Calculated properties

We ran DFT-LDA on the polar Pca2₁ phase of Hf0.5Zr0.5O2 with 12.5 cat.% Sc and compensating vacancies on 3.12% of O sites ((111) film, biaxial strain ε = +2%, one quasi-random cation arrangement in a Hf14Zr14Sc4O62 cell) (remark: not checked against measurements; the polar phase is strongly distorted) and found that its lattice constant a is 5.170 Å, its lattice constant b is 5.043 Å and its lattice constant c is 5.055 Å.

We ran PBEsol on r²SCAN+rVV10 geometries on a ferroelectric o-phase (Pca21) Hf0.5Zr0.5O2 (001) layer between two grounded Ti-terminated TiN (111) contacts (film of 8 cation layers, ordered alloy, rock-salt TiN strained to the film lattice, abrupt monodomain model, polarization zero in cubic fluorite, O deficit of 1/6 per outermost cation at the top interface, polarization pointing away from the top interface) (remark: not checked against measurements; the film became distorted at an interface) and found that its out-of-plane electric field in the film (negative if it opposes the polarization) is -2.6 MV/cm.

When the reaction Al(N(CH3)2)(C2H5)* → Al(C2H5)* + N(CH3)2* on Al-terminated D023-ZrAl3(110) is calculated with RPBE//rev-vdW-DF2, the activation barrier from the adsorbed reactant is 0.56 eV.

We ran r2SCAN meta-GGA on an In atom (bonded to 5 O; to 6 O without the defect; 1.93 Å from the defect) at an O vacancy with one H 3.3 Å away (charge -1; as H on metal; the missing O was bonded to 3 In and 1 Zn; the metals nearest to the vacant site are In at 1.8 Å, In at 1.9 Å, In at 2.0 Å, In at 3.4 Å and In at 3.5 Å) in amorphous In-Zn oxide (In:Zn = 2:1) (remark: not checked against measurements; a learned potential made the glass; metals trap two of the electrons, and in HSE06 such forms are almost never as stable as charge +1; without the cell's charged background, about 0.2 eV higher per unit of positive charge; with the core hole its sign may differ) and found that its initial-state In 1s binding-energy shift (relative to its element's mean in the defect-free film) is 0.59 eV and its initial-state In 1s binding-energy shift (relative to the same atom without the defect) is 0.69 eV.

We ran RPBE//rev-vdW-DF2 on the surface reaction CH2CHCHC_ads → CHCHCHC_ads + H_ads on single-crystal Pt(111) (remark: not checked against measurements) and found that its reaction energy (each species adsorbed separately) is 0.19 eV.

When Si on La's site next to a vacancy of O in hexagonal La2O3 (P-3m1) (charge +2, spin 1/2, on the O site with 6 La at a mean 2.73 Å, about Cs symmetry, nucleus: La with 7 O at 2.38 to 2.75 Å, 6.13 Å from the atom with the most spin) is calculated with r²SCAN on HSE06 geometries (remark: the isotropic part lacks core polarization), the isotropic ¹³⁹La hyperfine coupling a is 12.6 MHz and the axial ¹³⁹La hyperfine coupling b (A∥ = a + 2b) is 0.23 MHz.

When GaEt3 adsorbed on bare β-Si3N4(0001) (coverage 0.67 per nm², reacted: split into GaC2H5 (on N) and 2 × C2H5 (on Si), 2 Ga-C bonds opened) is calculated with HSE06-D3//r²SCAN+rVV10 (remark: not checked against measurements; the surface is metastable, as it has a lower form; other products may be lower), the reactive adsorption energy from the gas (negative if exothermic) is -6.09 eV.

When a surface O atom (bonded to 3 Ir, and to Ge of the adsorbate; 0.1 Å above the adsorbate-free surface's top heavy atom) beside intact adsorbed GeCl4 on p(2×2)-O/Ir(111) (0.25 ML, fcc hollow) (at a coverage of 0.98/nm²) is calculated with PBEsol ΔSCF on r²SCAN+rVV10 geometries (remark: its lab check passed, but had no case like this; at best metastable, as a reacted form is lower), the core-level O 1s binding energy (from the Fermi level, calibrated to one measured line) is 530.95 eV.

When the reaction Ge-Ge + HCl → Ge-Cl + H-Ge of one molecule with one Ge-Ge bond in a-GeSe (single Ge–Ge bond (2.6 Å) chosen for a low TS energy, attacked Ge with 3 Se and 1 Ge neighbours, leaving Ge with 2 Se and 1 Ge neighbours at angles of 92° and 93° to the bond) is calculated with transition-state theory on r²SCAN+rVV10 (remark: not checked against measurements; a learned potential made the glass; may be several orders of magnitude too high; the highest of 2 saddles; the attacked bond doesn't fully break; no tunnelling or back reaction), the log10 of the rate constant in s⁻¹ (once the molecule is beside the bond, 25 °C) is 2.0 and the log10 of the rate per bond in s⁻¹ (in equilibrium with the gas at 1 bar, 25 °C) is -6.3.

We ran G0W0@ωB97X-D3(BJ)//ωB97X-D3(BJ) on gaseous Ni(CO)2(NMe3) (name: dicarbonyl(trimethylamine)nickel) (remark: not checked against measurements) and found that its binding energy of occupied level 19 (counted from the highest, with levels of like energy grouped) is 29.5 eV and its binding energy of occupied level 20 (counted from the highest, with levels of like energy grouped) is 33.7 eV.

When Fe on Ga's site next to Mg on Ga's site in wurtzite GaN (P63mc) (charge -1, spin 5/2, about Cs symmetry, nucleus: Ga with 4 N at 1.94 to 1.95 Å, 3.19 Å from the atom with the most spin, mean of 2 alike) is calculated with r²SCAN on HSE06 geometries (remark: the isotropic part lacks core polarization; in a test radical the isotropic part was over 25% off the all-electron value), the isotropic ⁶⁹Ga hyperfine coupling a is 7.73 MHz and the axial ⁶⁹Ga hyperfine coupling b (A∥ = a + 2b) is 0.94 MHz.

When Ge on Zr's site next to N on O's site in monoclinic ZrO2 (P21/c) (charge +1, at a 3-fold site of O, C1 symmetry) is calculated with HSE06 at r²SCAN's lattice, the bond length N-O (at the defect) is 1.463 Å.